Simulation summary

anatase TiO2 with 1 N for O and 1 interstitial H in 16 formula units, lowest arrangement found, stress-free, space group Pm by DFT-LDA (remark: not checked against measurements) => theoretical band gap 1.92 eV
Pca2_1 ZrO2:(La,Y) with 3.12% La and 3.12% Y on the cation sublattice and 1.56% charge-compensating V_O on the O sublattice, 0 GPa, one Zr30LaYO63 quasirandom supercell, spatially uniform +P to −P switching, tetragonal pathway by HSE06 on r²SCAN+rVV10 geometries => theoretical band gap (at the transition state) 5.06 eV
scandium-doped wurtzite AlN (16.7% of cation sites), σ = 0, single SQS configuration, Al40Sc8N48 by DFT (PBEsol) (remark: the same calculation in HSE06 missed its lab check) => theoretical band gap (counting any defect levels) 3.74 eV
wurtzite-type Al0.67Sc0.33N containing Si at 6.25% of cation sites and charge-balancing cation vacancies at 2.08% of cation sites, σ = 0, single SQS configuration, Al28Sc16Si3N48 by HSE06 hybrid DFT (remark: this method missed its lab check) => theoretical band gap (counting any defect levels) 3.76 eV
layered hexagonal phase of GaN containing lithium at 4.17% and zirconium at 8.33% of the cation sites, constrained to stay flat, σ = 0, single SQS configuration, Ga42Zr4Li2N48 by r2SCAN meta-GGA (remark: the same calculation in HSE06 missed its lab check) => theoretical band gap (counting any defect levels) 1.64 eV
superlattice of alternating rutile TiO2 and ZrO2 layers in the (100) orientation, alternating 2 and 2 cation planes, zero stress, space group Pc by DD-PBE0 on r²SCAN+rVV10 geometries (remark: not checked against measurements) => theoretical band gap 3.92 eV
Zn-Ta co-doped wurtzite AlN with 16.7% Zn and 8.33% Ta on the cation sites, σ = 0, single SQS configuration, Al36Zn8Ta4N48 by r²SCAN+rVV10 (remark: the same calculation in HSE06 missed its lab check) => theoretical band gap (counting any defect levels) 1.83 eV
beryllium-doped wurtzite ZnO (8.33% of cation sites), σ = 0, single SQS configuration, Zn44Be4O48 by HSE06 on r²SCAN+rVV10 geometries (remark: this method missed its lab check) => theoretical band gap (counting any defect levels) 2.81 eV
(Sc, Nb) co-doped monoclinic ZrO2 (P21/c) with 12.5% Sc and 12.5% Nb on the cation sites, σ = 0, single SQS configuration, Zr24Sc4Nb4O64 by HSE06 on r²SCAN+rVV10 geometries (remark: not checked against measurements) => theoretical band gap (counting any defect levels) 4.35 eV
P42/nmc HfO2 containing 6.25 cation% Al, 3.12 cation% Si and compensating vacancies on 1.56% of O sites, σ = 0, single SQS configuration, Hf29Al2SiO63 by HSE06 hybrid DFT (remark: not checked against measurements; the tetragonal cell is distorted, and is tetragonal only on average) => theoretical band gap (counting any defect levels) 6.04 eV
Gd-substituted polar orthorhombic ZrO2 with Gd on 12.5% of cation sites and 3.12% of the O sites vacant to compensate it, (001) film, equibiaxial strain 0%, one SQS realization, cell contents Zr28Gd4O62 by HSE06 on r²SCAN+rVV10 geometries (remark: not checked against measurements; a more distorted form of the stress-free polar phase is lower; 4f levels left out) => theoretical band gap (counting any defect levels) 5.01 eV
perovskite SrHfO3 with 1 Sc for Hf and 1 F for O in 8 formula units, lowest arrangement found, stress-free, space group P1 by DD-PBE0 on r²SCAN+rVV10 geometries (remark: not checked against measurements) => theoretical band gap 6.38 eV